Calculated properties

When BiTaO₄ (P2₁) is calculated with r2SCAN+D3, the formation enthalpy is -2.43 eV atom⁻¹.
When SiS₄ (I-42d) is calculated with HSE06, the calculated direct gap Eg^dir is 3.11 eV.
We ran HSE06 on BSb (P63mc) and found that its formation enthalpy is 0.30 eV atom⁻¹.
When La2LuAl (Cmcm) is calculated with r2SCAN, the average volume per atom is 28.8 A^3/atom.
When Ba₃VPt₄ (I-43m) (wavelength: 633, thickness: 10) is calculated with r2SCAN, for the best-conducting or the mean polarisation, the lowest plasmon energy for the most conductive or the average polarisation is 9.55 eV.
When MgZn2-type CrBe₂ is calculated with r2SCAN, the formation enthalpy is -0.27 eV atom⁻¹.
When Li2ZnGa3 (R-3m) is calculated with r2SCAN, from the optical spectrum, the ħω_p (Drude) is 6.05 eV.
We ran r2SCAN+rVV10 on orthorhombic SrSnO₃ (Pnma) and found that its magnetic moment is 0.00 Bohr magnetons per atom.
We ran r2SCAN, harmonic on orthorhombic PtSi and found that its lowest zone-center optical phonon frequency from r2SCAN (imaginary modes shown as negative) is -28 1/cm, its highest Γ-point phonon frequency without LO-TO splitting (r2SCAN) is 411 1/cm, its minimum r2SCAN phonon frequency at cell-doubling zone-boundary points (negative if imaginary) is 27 1/cm, its r2SCAN imaginary soft-mode frequency (most negative value, 0 if none) is -28 1/cm and its max. phonon freq. (r2SCAN) is 420 1/cm.
When Rh₃SnH (Pm-3m) is calculated with PBEsol with the coupling to phonons, the linear specific heat coefficient is 8.83 mJ/(mol K²).
We ran r2SCAN on CuSeCl₇ (P1) and found that its formation enthalpy is -0.46 eV atom⁻¹.
We ran r2SCAN on TaWTe4 (P-6m2) and found that its solar absorption efficiency of a flat surface is 63 %, its −Re(ε)/Im(ε) at a wavelength of 633 nm is 0.00, its R at 633 nm is 39 % and its daylight transmittance at a film thickness of 10 nm is 34 %.
When Ti₂NbB₄ (Pmm2) is calculated with r2SCAN, the electron-phonon resistivity at 300 K is 10.7 uOhm cm.
When Pb₂GeI₂Cl₄ (I4/mmm) is calculated with r2SCAN+rVV10, the formation enthalpy is -0.98 eV atom⁻¹.
We ran r2SCAN+rVV10 on Zr₂SiAsTe₂ (Pccm) and found that its magnetic moment is 0.00 Bohr magnetons per atom.
When NaCa₂ (I4/mmm) is calculated with PBEsol, the ρ is 1.47 g/cm³ and the total DOS at the Fermi energy is 0.83 per eV per atom.